Simulation summary

When NaLu<sub>2</sub>F<sub>7</sub> (space group R-3m) is calculated with r²SCAN, the formation enthalpy is -4.07 eV per atom.
We ran r²SCAN on Bi<sub>6</sub>NbO<sub>12</sub> (space group R-3) and found that its formation enthalpy is -1.54 eV per atom.
When SnAs2S6 (space group R3) is calculated with r²SCAN+rVV10, the formation enthalpy is -0.14 eV per atom.
We ran r²SCAN on ordered Mg<sub>0.2</sub>Zn<sub>0.8</sub>Te (space group P3m1) and found that its formation enthalpy is -0.65 eV per atom.
When melilite-type Ca<sub>2</sub>ZnGe<sub>2</sub>O<sub>7</sub> is calculated with r²SCAN, the formation enthalpy is -2.36 eV per atom.
We ran r²SCANh on Tl<sub>3</sub>TaO<sub>4</sub> (space group P6<sub>3</sub>) and found that its formation enthalpy is -1.76 eV per atom.
When double perovskite Ca<sub>2</sub>AlNbO<sub>6</sub> is calculated with HSE06, the formation enthalpy is -3.10 eV per atom.
When Na<sub>2</sub>ZnSnO<sub>4</sub> (space group Pc) is calculated with r²SCAN+rVV10, the formation enthalpy is -1.76 eV per atom.